First-principles data

| compound | space group | system | theory | remark | result |
|---|---|---|---|---|---|
| RuAuZn2 | P4/mmm | - | r2SCAN+SOC | - | average DOS within approximately ±0.2 eV of the Fermi level 0.363 states/eV per atom; Fermi-surface average of vF 5.532 10⁵ m/s |
| Ba2CuAuO4 | P4/mmm | -3% biaxial strain in the (100) plane | DFT-HSE06 | - | average DOS within approximately ±0.2 eV of the Fermi level 0.248 states/eV per atom; spin polarization around the Fermi energy -73.80 %; average in-plane stress (tensile positive) -4.229 GPa |
| Nb2FePtSn2 | I-42d | +3% biaxial strain in the (100) plane | DFT-PBEsol | without LO-TO splitting | highest-frequency Γ mode without LO–TO splitting 257 cm⁻¹ |
| Ca2PtB | R3m | - | DFT-r2SCAN | - | ρ 5.050 g/cm3; average nearest-neighbour interatomic distance 2.581 Å; unit cell dimension a 3.765 Å; cell parameter along the c axis 22.98 Å; mean distance between the platinum site and the 3 closest atoms 2.174 Å |